tetragonal CdZnSr4Si4O2S12 (space group No. 81), [100] axis strained by +3%, remaining dimensions unchanged by r2SCAN+D3(BJ)-ATM => hole mass (harmonic mean over directions) 1.513 m_e, energy relative to the unstrained cell 5.296 meV/atom, uniaxial stress, positive in tension 2.451 GPa
Lu6O6SeS2 (space group P-31m) by r2SCAN-L => hole mass (harmonic mean over directions) 0.850 m_e
orthorhombic ZnSn2MgO4 (space group No. 44) by AK13 (remark: doubtful) => hole mass (harmonic mean over directions) 1.530 m_e
orthorhombic Al2Sr2O5 (space group No. 71) by DFT-r2SCAN (remark: doubtful) => hole mass (harmonic mean over directions) 1.754 m_e
tetragonal Sn2AgLiTe2F2 (space group No. 115) by DFT-r2SCAN => hole mass (harmonic mean over directions) 0.612 m_e
monoclinic Al2Ag2S3Te (space group No. 5), +0.8% uniaxial deformation along [001] by DFT-PBEsol => hole mass (harmonic mean over directions) 0.429 m_e, energy relative to the unstrained cell 0.161 meV/atom, uniaxial stress, positive in tension 0.299 GPa
Sc2In2BN5 (space group R3m) by DFT-PBEsol => hole mass (harmonic mean over directions) 0.689 m_e
monoclinic H4MnO2Cl2 (space group No. 12), -1.5% uniaxial deformation along [001] by mBJ (remark: not the ground state; doubtful) => hole mass (harmonic mean over directions) 2.586 m_e
tetragonal Mg4RbSb3 (space group No. 123) by AM05 => hole mass (harmonic mean over directions) 0.543 m_e, shear modulus (Hill average) 11.43 GPa, Young's modulus (Hill average) 29.02 GPa, elastic constant C11 59.07 GPa, elastic constant C12 8.37 GPa
trigonal Y6O6TeS2 (space group No. 162), cell parameters taken from Sm6O6TeS2 by DFT-PBEsol => hole mass (harmonic mean over directions) 0.687 m_e
orthorhombic Br (space group No. 64) by DFT (LDA) => hole mass (harmonic mean over directions) 1.524 m_e
BaCaNH (space group P63mc) by DFT-r2SCAN => hole mass (harmonic mean over directions) 1.939 m_e
rhombohedral Pb2LiNaCl6 (space group No. 146) by DFT-PBEsol => hole mass (harmonic mean over directions) 2.016 m_e, shear modulus (Hill average) 7.95 GPa, Young's modulus (Hill average) 21.21 GPa, elastic constant C11 33.61 GPa, elastic constant C12 20.56 GPa
BaSrHfS4 (space group Cmmm) by DFT (LDA) (remark: doubtful) => hole mass (harmonic mean over directions) 0.810 m_e
cubic Li9NTe3 (space group No. 221) by WC => hole mass (harmonic mean over directions) 0.493 m_e
triclinic C22H8S6 (space group No. 2), under an applied pressure of 1 GPa by r2SCAN+rVV10 => hole mass (harmonic mean over directions) 2.478 m_e
triclinic C12H10Cl2CdN2O4 (space group No. 2) by DFT (LDA) (remark: doubtful) => hole mass (harmonic mean over directions) 1.758 m_e
cubic Pb2HfSrO6 (space group No. 216) by GAM (remark: doubtful) => hole mass (harmonic mean over directions) 1.576 m_e
monoclinic CoAsO4 (space group No. 10) by rev-vdW-DF2 => hole mass (harmonic mean over directions) 3.698 m_e, shear modulus (Hill average) 52.48 GPa, Young's modulus (Hill average) 128.7 GPa, Poisson's ratio (Hill average) 0.226
monoclinic SnSO3 (space group No. 11) by TPSS => hole mass (harmonic mean over directions) 1.114 m_e
orthorhombic InScO3 (space group No. 31) by DFT-HSE06 (remark: doubtful) => hole mass (harmonic mean over directions) 2.543 m_e
ilmenite-type MgGeO3, -0.5% uniaxial deformation along [1-100] by optPBE-vdW (remark: doubtful) => hole mass (harmonic mean over directions) 1.944 m_e
rhombohedral In2YKCl6 (space group No. 146) by r2SCAN-L => hole mass (harmonic mean over directions) 4.276 m_e
triclinic NbMn2MgO6 (space group No. 1) by DFT-r2SCAN => hole mass (harmonic mean over directions) 2.664 m_e, shear modulus (Hill average) 66.46 GPa, Young's modulus (Hill average) 174.7 GPa, largest spin moment on one atom 4.206 μB, Poisson's ratio (Hill average) 0.314, longitudinal speed of sound in a polycrystal 7.067 km/s